1. monoclinic HfO2 (space group P21/c), Lu on Hf's site next to a vacancy of O, charge 0, spin 1/2, on the O site with 3 Hf at a mean 2.08 Å, about C1 symmetry, nucleus: Hf with 7 O at 2.04 to 2.25 Å, 3.38 Å from the atom with the most spin: DD-PBE0 on HSE06 geometries (remark: hardly checked against measurements for such a metal; the orbital term is left out, and may be large; the isotropic part lacks core polarization) A_iso(¹⁷⁷Hf) 16.6 MHz, dipolar ¹⁷⁷Hf hyperfine coupling constant T (A∥ = a_iso + 2T) 0.45 MHz